[G0W0@ωB97X-D3(BJ)//ωB97X-D3(BJ)] gaseous RuCl3Br, name: bromotrichlororuthenium (remark: not checked against measurements; a ground state's spin is unsure): electron binding energy of occupied level 1, numbered downward from the highest with degenerate levels taken together = 9.8 eV, electron binding energy of occupied level 2, numbered downward from the highest with degenerate levels taken together = 11.4 eV, electron binding energy of occupied level 3, numbered downward from the highest with degenerate levels taken together = 11.9 eV, electron binding energy of occupied level 4, numbered downward from the highest with degenerate levels taken together = 12.7 eV, electron binding energy of occupied level 5, numbered downward from the highest with degenerate levels taken together = 13.4 eV, electron binding energy of occupied level 6, numbered downward from the highest with degenerate levels taken together = 14.1 eV
[DFT (PBEsol)] monoclinic HfO2, Au_Hf, charge -3, Au relaxed off the site, like an interstitial beside a vacancy: minimum principal value of the onsite force-constant tensor Φii of the gold atom = 4.5 eV/Å², intermediate principal value of the onsite force-constant tensor Φii of the gold atom = 7.5 eV/Å², Au self-force constant along the stiffest principal axis = 33.7 eV/Å²
[r²SCAN on r²SCAN+rVV10 geometries] hydroxylated β-Ga2O3(010) surface with 5.8 terminal and 5.8 bridging OH groups per nm², surface O atom (bonded to Ga, and to Ta of the adsorbate; accepting an H bond from O; 0.4 Å below the adsorbate-free surface's top heavy atom) beside the adsorbed product of the step O-H* + Ta(NMe2)5 → O-Ta(NMe2)4* + HNMe2, coverage 0.73 per nm² (remark: the product may have lower forms): initial-state Bader charge of O (no core hole) = -1.26 e, Bader charge on core-ionised O, counting the hole's positive charge = -0.77 e
[binary-encounter-Bethe (BEB) theory on G0W0 levels//ωB97X-D3(BJ)] gaseous Pt(MeCp)Me2(NH2), name: amidodimethyl(methylcyclopentadienyl)platinum (remark: not checked against measurements): rate coefficient for ionization by electron impact (Maxwell–Boltzmann distribution, k_BT_e = 2 eV) = 1.5e-15 m³/s, rate coefficient for ionization by electron impact (Maxwell–Boltzmann distribution, k_BT_e = 3 eV) = 9.4e-15 m³/s, rate coefficient for ionization by electron impact (Maxwell–Boltzmann distribution, k_BT_e = 5 eV) = 5.2e-14 m³/s, rate coefficient for ionization by electron impact (Maxwell–Boltzmann distribution, k_BT_e = 10 eV) = 2.5e-13 m³/s
[LAK on r²SCAN geometries] amorphous mixed oxide of indium, gallium and zinc in the atomic proportions 1:2:1, O atom (neighbours Ga at 1.85 Å (which has 4 O), Ga at 1.86 Å (4 O), Zn at 2.00 Å (4 O); 3.36 Å from the defect) at an O vacancy (charge +2; the missing O was bonded to 2 Ga and 1 Zn; nearest metals Zn at 2.1 Å, Ga at 2.3 Å, Ga at 2.9 Å, Ga at 3.0 Å and Zn at 3.7 Å) (remark: such values missed their lab check; a learned potential made the glass): ¹⁷O quadrupole coupling constant (C_Q) = -2.72 MHz, EFG asymmetry parameter η = 0.69
[HSE06 hybrid DFT] 4H-SiC in P63mc, Si_C–Ti_Si complex, 4H polytype, charge +3, spin 1/2, on the quasi-cubic site of C and the quasi-cubic site of Si, about Cs symmetry, nucleus: Ti with 2 Si at 2.25 to 2.29 Å and 4 C at 2.33 to 2.63 Å, part of the defect and with the most spin (remark: transition-metal guests' couplings missed their lab check; the ground state is unsure; much of the isotropic part may be the PAW potential's error; the orbital term is left out, and may be large): ⁴⁷Ti Fermi contact term a_iso = 15.8 MHz
[r2SCAN meta-GGA] Al substituting for Si at the Σ3 (112)[1-10] symmetric tilt grain boundary in fluorite CoSi2, substituting for Si 2.1 Å from the boundary plane, one solute atom per 1.04 nm² (remark: not checked against measurements): segregation energy relative to a substitutional site in bulk CoSi2 (negative = favorable segregation) = -0.30 eV
[rev-vdW-DF2//r²SCAN+rVV10] 5-coordinated surface site of CrF3 (01-12), reaction Cr(hfac)2* + F* + Hhfac(g) → Cr(hfac)3* + HF(g) at a top Cr atom (originally bonded to 5 F), 1.27 nm² cell (remark: not checked against measurements; a state may be metastable; crowded by its periodic images; its electronic state is in doubt): reaction energy of the ligand's uptake = 1.36 eV
[r²SCAN-D4/SMD//B3LYP-D4] oxidative reaction of CH3C(O)OOH with the Ge–Ge linkage of Ge(OH)F2–GeH3 (a molecular model of germanium) in aqueous medium, 3 further explicit waters, etchant at 1 mol/L, an alternative to the lowest path found, multistep oxidation (remark: this method missed its lab check; ωB97M-V's barriers for Ge and SiGe are far above those from measured etch rates): Gibbs energy of activation at 25 °C taken as the largest increase from the reactants or any preceding minimum = 46.1 kJ mol⁻¹
[HSE06//r²SCAN+rVV10] rearranged form of fluorinated wurtzite ZnO(10-10), with F, after replacing 3.0 O per nm² by 2 F each, reaction O(surface) + F2(g) → 2 F(surface) + 1/2 O2(g), 1.34 nm² cell (remark: not checked against measurements; a rebuilt layer, which a real surface needn't reach): average reaction energy from zero to this coverage = -3.94 eV
[r²SCAN+rVV10] uncovered (110) face of tungsten, O atom (bonded to C, and to 2 W of the surface) of intact adsorbed RuCpEt(CO)2, coverage 0.88 per nm²: d(O–C) = 1.36 Å, minimum adsorbate–substrate bond length d(O–W) = 2.18 Å, longest O–W bond length to the surface = 2.24 Å, vertical distance above the highest heavy atom of the adsorbate-free surface = 1.8 Å
[r²SCAN+rVV10] polar orthorhombic (Pca21) ZrO2 with Ge on 6.25% of the cation sites and Ti on 6.25% of the cation sites, stress-free, one quasi-random Zr28Ge2Ti2O64 cell, uniform polarization reversal through the tetragonal structure (remark: the polar phase is strongly distorted): volume per cation site at the transition state = 33.72 Å³, calculated bandgap energy (at the transition state) = 3.50 eV
[HSE06 on r²SCAN geometries] amorphous mixed oxide of indium, gallium and zinc in the atomic proportions 3:1:1, In atom (bonded to 6 O at 2.08 to 2.31 Å), defect-free, quenched sample 8 (remark: such values missed their lab check, which had only other elements; a learned potential made the glass): C_Q(¹¹⁵In) = -205 MHz
[PBEsol ΔSCF on r²SCAN+rVV10 geometries] bare β-Si3N4(10-10), C atom (bonded to 3 H and Si; C-Si 1.83 Å; one of 2 alike) of intact adsorbed SiMe3Cl, coverage 0.76 per nm² (remark: not checked against measurements; at best metastable, as a reacted form is lower): C 1s BE shift referenced to C attached to 3 H and one Si in chlorotrimethylsilane vapor = -0.05 eV
[B3LYP-D4/C-PCM] aqueous TaO(OH)2-OTaO(OH)2 + HF reaction (Ta–O cleavage, Ta2O5 cluster model), 2 further explicit waters, etchant at 1 mol/L, a path on which the metal first binds the new group (remark: this method missed its lab check; the vibrations don't confirm a saddle; the metal has fewer neighbors than in many solids, so may react far more easily than its film; the metal may hold too few waters; ωB97M-V's barriers on metals are below measured ones; forms with a further bridge, which can be much lower, were left out): G(top) − G(bottom) at 25 °C for the two points that set the ωB97M-V barrier = 63.8 kJ mol⁻¹
[HISS] oxygen vacancy (V_O) in amorphous indium tungsten zinc oxide with In:W:Zn = 3:1:2, Fermi level at the conduction band minimum, against ½O2 (remark: a learned potential made the glass; not checked against measurements; single trapped electrons weren't searched, and may be lower in hybrids; some of its traps are shallow in r2SCAN, and may ionise in a larger cell; at some sites another trap is over 1 eV lower): standard deviation of the defect formation energy across sites (q = 0) = 0.46 eV
[RPBE on rescaled r²SCAN geometries] hexagonal VSi2 in P6222, N at a vacancy trap on the V sublattice, N next to 4 Si, including the vacancy's formation, N taken from NH3 with release of H2, removed V referred to the pure element (remark: not checked against measurements): solution energy without ZPE correction = 5.21 eV, solution energy E_sol with r²SCAN ZPE = 4.79 eV
[LAK with a full core hole on r²SCAN geometries] amorphous In-Ga mixed oxide with a molar In-to-Ga ratio of 2:1, O atom (neighbours Ga at 1.81 Å (which has 4 O), Ga at 1.90 Å (4 O), In at 2.13 Å (6 O); 3.4 Å from the defect) at an O vacancy (charge 0; the missing O was bonded to 1 In and 2 Ga; nearest metals In at 1.5 Å, Ga at 1.9 Å, In at 3.2 Å, Ga at 3.2 Å and Ga at 3.4 Å), 1 eV broadening, energy scale calibrated to ZnO's measured peak (remark: not checked against measurements; a learned potential made the glass; includes a lasting rearrangement of the glass): O K-edge σ_abs at peak 1 of 2 = 1.08 Mb, oxygen K-edge photoabsorption cross section at peak 2 of 2 = 0.94 Mb
[r²SCAN on r²SCAN+rVV10 geometries] low-cristobalite SiO2 (101) facet terminated by single silanols at 4.9/nm², C atom (in C5H15N2O3Sn; bonded to 3 H and O) of the adsorbed product of the step O-SnMe(NMe2)2* + O3 → O-Sn(NMe2)2(OOOMe)* (earlier: SnMe(NMe2)3 binds at O-H and loses NMe2 as HNMe2), coverage 0.61 per nm² (remark: the product may have lower forms): initial-state Bader charge of C (no core hole) = 0.45 e, Bader charge on core-ionised C, counting the hole's positive charge = -0.62 e, Bader electrons gained by the adsorbate upon core-hole creation (overestimates the charge transfer) = 0.06
[r²SCAN on HSE06 geometries] sapphire (Al2O3), Ru_i, charge 0, spin 1, about S6 symmetry, nucleus: Ru with 2 Al at 2.20 Å and 6 O at 2.22 Å, part of the defect and with the most spin (remark: transition-metal guests' couplings missed their lab check; the ground state is unsure; the orbital term is left out, and may be large): ¹⁰¹Ru Fermi-contact hyperfine parameter = 139 MHz, ¹⁰¹Ru anisotropic hyperfine constant b (A∥ = a + 2b) = 5.03 MHz
[HSE06 hybrid DFT] MgO, F_O–Sc_Mg complex, in its lowest form at each charge (remark: not checked against measurements): defect relaxation volume in charge state +1 at EF = E_VBM = 8.2 Å³, Ω_rel for q = +1 with EF at the conduction-band minimum = 18.5 Å³
[r2SCAN meta-GGA] AlN, Hf_Al–Zr_Al complex, in its lowest form at each charge (remark: not checked against measurements): (0/-) level relative to the valence band maximum = 4.35 eV, linear pressure coefficient of ε(0/-1) − E_VBM = 6 meV/GPa, ∂(E_CBM − ε(0/-1))/∂P = 36 meV/GPa
[optB86b-vdW on r²SCAN geometries] tetragonal TiTaN2 in I41/amd, vanadium substituting for titanium, an ordered alloy (remark: not checked against measurements): defect formation energy of dissolved V, chemical potentials fixed by bulk V and bulk Ti = 1.69 eV
[r2SCAN meta-GGA] amorphous Ga-Zn oxide (Ga:Zn = 1:2), O atom (bonded to 2 Ga and 1 Zn; 3.07 Å from the defect) at an O vacancy holding one H (charge +1; as H on metal; the missing O was bonded to 1 Ga and 2 Zn; nearest metals Ga at 1.8 Å, Zn at 1.9 Å, Zn at 2.6 Å, Zn at 3.4 Å and Ga at 3.4 Å) (remark: not checked against measurements; a learned potential made the glass; without the cell's charged background, about 0.2 eV higher per unit of positive charge; with the core hole its sign may differ): initial-state ΔBE(O 1s) vs. the O mean in the defect-free film = 0.13 eV, ΔEB(O 1s, initial state) with respect to the same site in the defect-free cell = 0.17 eV